Crystal, Space group, Method, Largest spin moment within a sphere [μB], Best other order less best altermagnet [meV per magnetic atom]
C4H9CuNO3, P21/c, r2SCAN+rVV10, 0.64, -14